Task: estimate the r²SCAN+rVV10 result for vanadium tantalum molybdenum phosphide (V2TaMoP4) in No. 187 (remark: doubtful: it includes the strain energy of another functional's geometry).
Answer: formation enthalpy -0.86 eV per atom